Simulation summary

## V4W3Mn (P4/mmm), (110) surface, 6.4 Å film
DFT-r2SCAN results
work function φ: 4.88 eV

## IrRhNi$_{2}$ (I-4m2), (100) facet, t$_{film}$ = 5.4 Å
HISS+SOC results
density of states within about 0.2 eV of the Fermi energy: 0.556 states/eV per atom

## MnTiVS4 (Cm)
DFT-r2SCAN results
remark: doubtful
heat of formation: -1.32 eV/atom

## SrSeO$_{3}$ (P2$_{1}$/m), (001) facet, t$_{film}$ = 6.2 Å
WC results
valence band maximum below the vacuum level: 5.37 eV

## ZnReF6 (R-3), Ag substituting for Zn, 1 in 4
DFT-r2SCAN results
calculated largest energy gap near the Fermi level: 1.786 eV
calculated occupied-unoccupied gap: 0.000 eV

## FeNb$_{2}$S$_{6}$, atomically thin sheet
vdW-DF-C09 results
density of states within about 0.4 eV of the Fermi energy: 0.418 states/eV per atom
spin polarization around the Fermi energy: -57.10 %
maximum spin magnetic moment on a single atom: 2.163 μ_B

## Y6SbTe3S2 (C2/m), (010) surface, 18.5 Å film
HISS results
remark: doubtful: it includes the strain energy of another functional's geometry
surface formation energy: 0.96 J m-2

## VIr$_{2}$ (I4$_{1}$/amd)
DFT-PBEsol results
net magnetic moment μ: 0.04 Bohr magnetons per atom